{"compound": "oxygen vacancy (V_O) close to the interface between amorphous SiO2 and amorphous InGaZnO4", "system": "5.9 Å into the amorphous SiO2 from interface 2, total charge 0, reaction: Si-Si + a free H atom → Si• + H-Si, or a bridge of H", "method": "LC-ωPBE", "remark": "one path at one site in one model; not checked against measurements", "activation energy of the forward reaction [eV]": 0.09}
{"compound": "an O vacancy near the interface of amorphous Al2O3 on bixbyite In2O3(001)", "system": "7.2 Å into the bixbyite In2O3 from interface 2, total charge +1, reaction: H in the O vacancy → the vacancy + H on a nearby anion", "method": "HSE06", "remark": "one path at one site in one model; may include a change elsewhere in the stack; not checked against measurements", "activation energy of the forward reaction [eV]": 1.51, "reverse barrier [eV]": 0.76, "E_FS − E_IS [eV]": 0.75}
{"compound": "near-interface C dangling bond with three Si back-bonds at SiO2 on both polar faces of 4H-SiC, in model 2", "system": "0.8 Å into the 4H-SiC from interface 2, the C face, (000-1), of 4H-SiC against SiO2, total charge 0, reaction: C• + H2 → C-H + H", "method": "LC-ωPBE", "remark": "one path at one site in one model; the same calculation in HSE06 missed its lab check", "activation energy of the forward reaction [eV]": 0.49, "reverse barrier [eV]": 0.61, "E_FS − E_IS [eV]": -0.12}
{"compound": "•Si≡Si3 defect near the Al2O3/Si(001) interface", "system": "0.9 Å into the Si from interface 1, the upper (001) face of Si against Al2O3, total charge 0, reaction: Si-H → bare Si + H in a nearby bond", "method": "r²SCAN", "remark": "one path at one site in one model; the same calculation in HSE06 missed its lab check", "activation energy of the forward reaction [eV]": 1.90}
{"compound": "As_2O≡Ga• defect near the interface of Al2O3 on cation-ended In0.5Ga0.5As(001)", "system": "0.5 Å into the In0.5Ga0.5As from interface 2, the lower cation-terminated (001) face of In0.5Ga0.5As against Al2O3, total charge 0, reaction: Ga• + HCl → Ga-Cl + H", "method": "HSE06", "remark": "one path at one site in one model; the dangling bond's spin starts on another atom; the released atom ends up bonded, not free; not checked against measurements", "activation energy of the forward reaction [eV]": 0.13}
{"compound": "an N dangling bond (backed by three Ga) near the interface of Si3N4 on the polar faces of Al0.25Ga0.75N", "system": "0.9 Å into the Al0.25Ga0.75N from interface 2, the N face, (000-1), of Al0.25Ga0.75N against Si3N4, total charge 0, reaction: N-H + H′2 → N-H′ + HH′", "method": "HSE06", "remark": "one path at one site in one model; an end point may not be fully relaxed; more than one step, with one saddle converged; not checked against measurements", "activation energy of the forward reaction [eV]": 0.84}
{"compound": "oxygen vacancy (V_O) close to the interface between amorphous HfO2 and amorphous SiO2", "system": "1.2 Å into the amorphous HfO2 from interface 1, total charge 0, reaction: the O vacancy + H2 → 2 H on its cations", "method": "r2SCAN+rVV10", "remark": "one path at one site in one model; the H2 is bound to the site; not checked against measurements", "activation energy of the forward reaction [eV]": 0.09, "reverse barrier [eV]": 1.87, "E_FS − E_IS [eV]": -1.78}
{"compound": "oxygen vacancy near the interface between a HfO2/SiO2 stack and Si0.75Ge0.25(001) strained to the silicon lattice", "system": "0.3 Å into the Si0.75Ge0.25 from interface 1, the upper (001) face of Si0.75Ge0.25 against SiO2, total charge 0, reaction: Si-Si + HF → Si-F + H-Si", "method": "RPBE", "remark": "one path at one site in one model; not checked against measurements", "activation energy of the forward reaction [eV]": 1.06, "reverse barrier [eV]": 1.58, "E_FS − E_IS [eV]": -0.52}
{"compound": "near-interface regular oxygen atom, a-HfO2 on a-In2O3", "system": "0.5 Å into the amorphous In2O3 from interface 2, total charge +1, reaction: O-H → H on another O, sought towards the channel's middle", "method": "HISS", "remark": "one path at one site in one model; not checked against measurements", "activation energy of the forward reaction [eV]": 0.48}
{"compound": "Ga dangling bond with two As and one O back-bond near the Al2O3/Ga-terminated GaAs(001) interface", "system": "0.5 Å into the GaAs from interface 2, the lower cation-terminated (001) face of GaAs against Al2O3, total charge 0, reaction: Ga-H → bare Ga + H on a nearby anion", "method": "r²SCAN", "remark": "one path at one site in one model; not checked against measurements", "activation energy of the forward reaction [eV]": 1.51, "reverse barrier [eV]": 0.16, "E_FS − E_IS [eV]": 1.35}
{"compound": "SiO2 on (110)-oriented Si", "system": "Si dangling bond (backed by three Si, a centre of the Pb family) near the interface, 0.7 Å into the Si from interface 2, total charge 0, reaction: Si• + H2 → Si-H + H", "method": "r2SCAN+rVV10", "remark": "one path at one site in one model; the released atom ends up bonded, not free; the same calculation in HSE06 missed its lab check", "activation energy of the forward reaction [eV]": 1.00, "reverse barrier [eV]": 0.65, "E_FS − E_IS [eV]": 0.35}
{"compound": "oxygen vacancy (V_O) close to the interface between amorphous HfO2 and amorphous InGaZn4O7", "system": "0.8 Å into the amorphous HfO2 from interface 2, total charge +2, reaction: H in the O vacancy + H on a nearby anion → the vacancy + H2", "method": "HSE06", "remark": "one path at one site in one model; the reactants have a lower arrangement; not checked against measurements", "activation energy of the forward reaction [eV]": 0.24}
{"compound": "SiO2 on biaxially strained Si0.75Ge0.25(110) (in-plane lattice constant of Si)", "system": "Si dangling bond (backed by three Si, a centre of the Pb family) near the interface, 0.9 Å into the Si0.75Ge0.25 from interface 1, total charge +1, reaction: Si-H + H in a bond of the channel → bare Si + H2", "method": "r²SCAN", "remark": "one path at one site in one model; the same calculation in HSE06 missed its lab check", "activation energy of the forward reaction [eV]": 0.93, "reverse barrier [eV]": 0.60, "E_FS − E_IS [eV]": 0.33}
{"compound": "near-interface N dangling bond back-bonded to two Si for Si3N4 on Si(001)", "system": "4.1 Å into the amorphous Si3N4 from interface 2, total charge 0, reaction: N• + H2 → N-H + H", "method": "HISS", "remark": "one path at one site in one model; the start was held apart, and is no minimum; the H2 is bound to the site; the released atom ends up bonded, not free; a doubtful saddle; no saddle lies above both ends; a carrier stays in the bands, so the reacting atoms have another charge; not checked against measurements", "activation energy of the forward reaction [eV]": 0.00}
{"compound": "a Ge dangling bond (backed by three O) near the interface of GeO2 on Ge(001)", "system": "3.7 Å into the amorphous GeO2 from interface 2, total charge 0, reaction: Ge-H + HF → Ge-F + H2", "method": "r2SCAN+rVV10", "remark": "one path at one site in one model; not checked against measurements", "activation energy of the forward reaction [eV]": 1.83, "reverse barrier [eV]": 1.71, "E_FS − E_IS [eV]": 0.12}
{"compound": "V_O near the interfaces of a HfO2/SiO2 bilayer on Si(001)", "system": "0.3 Å into the Si from interface 1, the upper (001) face of Si against SiO2, total charge 0, reaction: Si-Si + HF → Si-F + H-Si", "method": "RPBE", "remark": "one path at one site in one model; not checked against measurements", "activation energy of the forward reaction [eV]": 1.08, "reverse barrier [eV]": 1.55, "E_FS − E_IS [eV]": -0.48}